Computed values

1. Si dangling-bond defect backed by Ge, O and Si, one each, near the interface of HfO2/SiO2 on Si0.5Ge0.5(001) strained to Si, 0.4 Å into the Si0.5Ge0.5 from interface 4, the lower (001) face of Si0.5Ge0.5 against SiO2, total charge 0, reaction: among the atoms of Si• + HF, a step that breaks Hf-F and forms Si-F: HSE06 (remark: one path at one site in one model; the reactants have a lower arrangement; the products have a lower arrangement; not checked against measurements) reaction energy 0.81 eV
2. RuSi in Pm-3m, #221, germanium interstitial (Ge_i): PBEsol on r2SCAN geometries (remark: not checked against measurements; it pushes an atom of Si off its site) dissolution energy of Ge, referenced to bulk Ge 7.33 eV